HSE06 run on cubic diamond (C), monovacancy (V(C)) finished: (-/2-) thermodynamic transition level above the valence band edge = 4.79 eV, (-/2-) thermodynamic transition level below the conduction band edge = 0.52 eV
HSE06 run on ilmenite-type TiSnO3 (space group R-3), Sn monovacancy (V(Sn)) finished: (0/-) thermodynamic transition level above the valence band edge = 0.01 eV, (0/-) thermodynamic transition level below the conduction band edge = 1.88 eV, (-/2-) thermodynamic transition level above the valence band edge = 0.06 eV, (-/2-) thermodynamic transition level below the conduction band edge = 1.83 eV
r2SCAN with HSE06 band edges run on Y2(CN2)3 (space group R-3c), O atom occupying a N lattice site (O(N)) finished: (+/-) thermodynamic transition level above the valence band edge = 3.23 eV, (+/-) thermodynamic transition level below the conduction band edge = 2.00 eV
r2SCAN+rVV10 with HSE06 band edges run on Sr3GeO (space group Pnma), La on Sr's site, site 4c at 0.01 0.25 0.06 finished: (+/0) thermodynamic transition level above the valence band edge = 0.73 eV, (+/0) thermodynamic transition level below the conduction band edge = 0.01 eV
HSE06 run on Y3Cu3Sb4 (space group I-43d), native Cu interstitial (Cu(i)) finished: (+/0) thermodynamic transition level above the valence band edge = 0.63 eV, (+/0) thermodynamic transition level below the conduction band edge = 0.00 eV
r2SCAN with HSE06 band edges run on Ba2GeO4 (space group P21/c), O monovacancy (V(O)), crystallographic site 4e, x/a = 0.15, y/b = 0.18, z/c = 0.14 (remark: further charges may be stable) finished: (2+/0) thermodynamic transition level above the valence band edge = 2.69 eV, (2+/0) thermodynamic transition level below the conduction band edge = 3.14 eV
r2SCAN+rVV10 with HSE06 band edges run on cubic antiperovskite Sr3SnO, B atom occupying a Sn lattice site (B(Sn)) finished: (0/-) thermodynamic transition level above the valence band edge = 0.09 eV, (0/-) thermodynamic transition level below the conduction band edge = 0.07 eV
r2SCAN with HSE06 band edges run on Y(CN2)F (space group P21/m), F on the N site (F(N)), crystallographic site 2e, x/a = 0.14, y/b = 0.25, z/c = 0.88 (remark: further charges may be stable) finished: (2+/0) thermodynamic transition level above the valence band edge = 0.83 eV, (2+/0) thermodynamic transition level below the conduction band edge = 3.73 eV